- wurtzite GaN (P63mc), Al on Ga's site next to Li on Ga's site, charge 0, spin 1, about C1 symmetry, nucleus: Ga with 4 N at 1.92 to 1.94 Å, 1.94 Å from the atom with the most spin: DD-PBE0 on HSE06 geometries (remark: the isotropic part lacks core polarization) Fermi contact term for ⁶⁹Ga -50.2 MHz, anisotropic part (A∥ − a_iso)/2 of the ⁶⁹Ga hyperfine interaction 0.85 MHz
- beta-gallium(III) oxide (C2/m, No. 12), Li-Be pair (Li_Ga–Be_Ga), charge 0, spin 1/2, on the Ga site with 4 O at a mean 1.84 Å and the Ga site with 4 O at a mean 1.84 Å, about C1 symmetry, nucleus: Ga with 6 O at 1.94 to 2.09 Å, 3.23 Å from the atom with the most spin: r2SCAN on HSE06 geometries (remark: the isotropic part lacks core polarization; in a test radical the isotropic part was over 25% off the all-electron value) Fermi contact term for ⁶⁹Ga -21.8 MHz, anisotropic part (A∥ − a_iso)/2 of the ⁶⁹Ga hyperfine interaction 0.44 MHz